* Sr5SSe4 (space group I4/mmm), at 4 GPa: PBEsol volume 27.1 Å³/atom
* NbCuNi6 (space group Cmmm), -1% biaxial strain in the (001) plane: r2SCAN+SOC density of states within about 0.2 eV of the Fermi level 0.993 states/eV per atom, energy relative to the unstrained cell 2.379 meV/atom, mean in-plane stress, positive in tension -3.608 GPa